rhombohedral ordered ScGa<sub>0.5</sub>Al<sub>0.5</sub>O<sub>3</sub> (space group R3) was studied in HSE (remark: doubtful: it includes the strain energy of another functional's geometry), where its ΔE<sub>mix</sub> vs. R3 Ga<sub>3</sub>AlO<sub>6</sub> and R3 Sc<sub>3</sub>AlO<sub>6</sub> equals 6.321 meV/atom.